DFT results

r2SCAN meta-GGA gives a V(Ag)⁰ center (next to 12 Ag) in trigonal InAg3 (space group P-3m1, no. 164) (periodic cell with 36 atoms) a density of states within about 0.4 eV of the Fermi level of 0.277 states/eV per atom.